Simulation summary

Calculations on diplatinum silicide (I4/mmm) with r2SCAN meta-GGA yield a wavenumber of the lowest-lying optical phonon at the Brillouin zone centre (negative if imaginary) of 136.5 cm⁻¹.

With DFT (PBE), we obtain for Hf$_2$KO$_6$Y (Amm2) a density of 6.883 g/cm^3, a mean distance to the closest neighbouring atom of 2.144 Å, a cell length a of 8.249 Å, a b lattice parameter of 5.751 Å, a cell length c of 5.910 Å and a mean first-shell distance ⟨R⟩ for the Y site of 2.228 Å.

With revTPSS, we obtain for O$_4$TiV (Pmn2$_1$) (remark: doubtful: it includes the strain energy of another functional's geometry) a relative energy vs. the Cm polymorph of 20.00 meV/atom.

Calculations on K$_6$Ni$_2$O$_5$ (C2/m) with r2SCAN meta-GGA yield a magnetic moment of 0.00 μ_B/atom.